* C2H2 adsorbed on Mo(110) precovered with 10.7 O per nm², 1.12 nm² cell: rev-vdW-DF2 (remark: the layer has a lower arrangement that the search missed) Bader net charge Q$_{ads}$ -0.90 e, adsorption-induced work function change -0.10 eV, highest harmonic wavenumber of the adsorbate 2999 cm-1
* BuSH adsorbed on dried amorphous SiO2, with strained, exposed Si and 1.4 free OH per nm², coverage 0.69 per nm², intact: r2SCAN+rVV10 (remark: one small patch, and a learned potential made the glass; the surface is metastable, as it has a lower form) sum of the net atomic Bader charges over the adsorbate 0.10 e, vacuum level shift ΔE$_{vac}$ due to adsorption -0.73 eV
* HfCp2Me2 adsorbed on amorphous Si2N2O with 1.7 NH2, 3.4 OH and 3.4 NH per nm², coverage 0.85 per nm², intact: r2SCAN+rVV10 (remark: one small patch, and a learned potential made the glass; the surface is metastable, as it has a lower form) sum of the net atomic Bader charges over the adsorbate 0.01 e, vacuum level shift ΔE$_{vac}$ due to adsorption 0.13 eV
* ethanethiol molecule adsorbed on the clean (110) surface of GaAs, coverage 0.74 per nm², intact: r2SCAN+rVV10 sum of the net atomic Bader charges over the adsorbate 0.09 e, vacuum level shift ΔE$_{vac}$ due to adsorption -0.68 eV
* Ru(chd)(CO)3 adsorbed on Ru(0001) precovered with 7.5 O per nm², 1.59 nm² cell, chd: 1,3-cyclohexadiene: rev-vdW-DF2 Bader net charge Q$_{ads}$ -0.81 e, adsorption-induced work function change -0.95 eV, highest harmonic wavenumber of the adsorbate 3106 cm-1
* OH adsorbed on the O-precovered (12.1 nm⁻²), Si-terminated (112) surface of tetragonal MoSi$_2$, 1.24 nm² cell: rev-vdW-DF2 (remark: the surface itself rearranges; the layer rearranges into a higher form than its reference, and a lower one may exist; the layer has a lower arrangement that the search missed; may include a further rebuilding of the surface) Bader net charge Q$_{ads}$ -0.79 e, adsorption-induced work function change -0.51 eV, highest harmonic wavenumber of the adsorbate 3753 cm-1
* Ta((CH3)3CN)(N(CH3)2)3 adsorbed on Al-terminated Al3Ta(110) precovered with 15.1 H per nm², 1.86 nm² cell: rev-vdW-DF2 Bader net charge Q$_{ads}$ -0.13 e, adsorption-induced work function change -0.52 eV, highest harmonic wavenumber of the adsorbate 3043 cm-1
* MoO$_2$(HBr)NBr on β-Mo$_2$N(001) with both Mo and N atoms in the terminating layer: rev-vdW-DF2 Bader net charge Q$_{ads}$ -1.80 e, adsorbate-induced work function change, one adsorbate per 1.08 nm² 0.27 eV, highest harmonic wavenumber of the adsorbate 2434 cm-1
* CoCp(CO)2 adsorbed on Co/Si-terminated CoSi(100) precovered with 20.5 Co per nm², 1.56 nm² cell: rev-vdW-DF2 (remark: a pose with a barely broken bond is lower; an adsorbed state may be short-lived; it may split as it lands) Bader net charge Q$_{ads}$ -1.24 e, adsorption-induced work function change -0.26 eV, highest harmonic wavenumber of the adsorbate 3091 cm-1
* BF2 adsorbed on W(110): rev-vdW-DF2 Bader net charge Q$_{ads}$ -0.51 e, adsorbate-induced work function change, one adsorbate per 1.14 nm² 0.18 eV, highest harmonic wavenumber of the adsorbate 1196 cm-1
* Al(CH$_3$)$_3$Cl on Al/Ir-terminated IrAl(110): rev-vdW-DF2 Bader net charge Q$_{ads}$ -0.31 e, adsorbate-induced work function change, one adsorbate per 1.02 nm² -0.15 eV, highest harmonic wavenumber of the adsorbate 2998 cm-1
* Ti(CH$_2$)Cl$_3$* on Si-terminated TiSi$_2$(021) (C49 phase, cell with a < c < b): rev-vdW-DF2 Bader net charge Q$_{ads}$ -1.07 e, adsorbate-induced work function change, one adsorbate per 1.36 nm² 0.42 eV, highest harmonic wavenumber of the adsorbate 2975 cm-1